Computed values

According to HSE06, tetragonal Rb3TcO4 in I-42m, No. 121 (+2% uniaxial strain parallel to [100]) has a theoretical bandgap energy of 2.3 eV.
According to r2SCAN, MgCd2Sc6Ga3 in C2/m has a theoretical bandgap energy of 0.0 eV.
At the HSE06 level, cubic diindium monoxide in Fd-3m, No. 227 shows a theoretical bandgap energy of 1.0 eV.
According to r2SCAN, Sc6AlGaO in P4/nmm has a theoretical bandgap energy of 0.0 eV.
According to MN15-L, GaB2As3 in P63mc (on the lattice of AlB2As3) has a theoretical bandgap energy of 0.2 eV.
At the PBEsol level, orthorhombic AgScTeS in I212121, No. 24 shows a theoretical bandgap energy of 1.0 eV.
At the HSE06 level, tetragonal CdSnTe2 in P4/mmm, No. 123 (in the PbSnTe2 lattice) shows a theoretical bandgap energy of 0.0 eV.
At the HSE06 level, tetragonal BeHg4Se5 in I-4, No. 82 (under biaxial strain of +0.8% in the (100) plane) shows a theoretical bandgap energy of 0.5 eV.
According to LAK, trigonal VWCN in P3m1, No. 156 (+1.6% uniaxial strain parallel to [1-100]) has a theoretical bandgap energy of 0.0 eV.
At the HSE06 level, tetragonal SrCu2Se4 in I41/a, No. 88 (under biaxial strain of +2.4% in the (001) plane) shows a theoretical bandgap energy of 0.0 eV.
At the PBEsol level, CoAu5 in P4/mmm (+0.75% biaxial strain in the (001) plane) shows a theoretical bandgap energy of 0.0 eV.
According to r2SCAN, Ba9Ge4O in I4/m has a theoretical bandgap energy of 0.3 eV.